First-principles data

SrMg2P2 (P-3m1) / MS2 / atomic volume 23.1 Å³/atom
tetragonal MoIr2Cu (I4/mmm) / MACE-MPA-0 (machine-learned potential) / Voigt–Reuss–Hill shear modulus 124.6 GPa / Hill-averaged Young's modulus 325.7 GPa / elastic stiffness c11 396.3 GPa / elastic stiffness c12 228.5 GPa / elastic stiffness c13 225.4 GPa / elastic stiffness c33 376.8 GPa
cubic WMoPtAl (F-43m) / EAM (force field) / atomic volume 16.5 Å³/atom
tetragonal Ga4GeSb2Te (I-42m) / DFT-r2SCAN / mh* (harmonic average over directions) 0.074 m0
NbSi2C3 (I-4m2) / PET-OMAD-S (machine-learned potential) / atomic volume 11.6 Å³/atom
epsilon-Ag3Sn, -1.5% uniaxial strain along [010] / PET-MAD-S 1.6 (machine-learned potential) / min. optical phonon freq. at Γ (imag. as negative) 53.46 1/cm
rhombohedral Pb3Mg2S3Se2 (R3m) / DFT-PBEsol / atomic volume 23.5 Å³/atom
Pd2InAl (P4/mmm) / r2SCAN-L / electronic DOS in a window of about ±0.2 eV centered on the Fermi energy 0.326 states/eV per atom / mean magnitude of the group velocity on the Fermi surface 8.638 10⁵ m/s
monoclinic KRbLaYTe4 (P2/m), +1.6% biaxial strain in the (001) plane, other dimensions held / DFT-HSE06 / ⟨dNN⟩ 3.291 Å / shortest La–neighbor distance in the first coordination shell 3.238 Å / longest La bond length in the first coordination shell 3.253 Å
rhombohedral CaLa2SnO6 (R3) / DFT (LDA) / computed direct band gap 4.220 eV
cubic Ti4O (Pm-3m), on the lattice of Zr4O / MACE-MPA-0 (machine-learned potential) (remark: without LO-TO splitting) / highest phonon wavenumber at q = 0 (without LO–TO splitting) 185 1/cm
orthorhombic IrGe2 (Pnnm) / r2SCAN-L / formation energy from the elements -0.21 eV/atom
hexagonal Cd2HgS3 (P63mc) / DFT-PBEsol / min. optical phonon freq. at Γ (imag. as negative) 19.69 1/cm
rhombohedral CaLa2TiO6 (R3), on the lattice of CaLa2HfO6 / DFT-r2SCAN / min. optical phonon freq. at Γ (imag. as negative) 99.79 1/cm / mean high-frequency relative permittivity 4.501 / polarization-averaged long-wavelength refractive index 2.122 / refractive index difference ne − no -0.065
K3Au3P2 (R-3m) / DFT-r2SCAN (remark: doubtful) / CBM effective mass 0.35 m0
orthorhombic TiNbWAl9 (Fmm2) / PET-OMAD-S (machine-learned potential) / incompressibility 124 GPa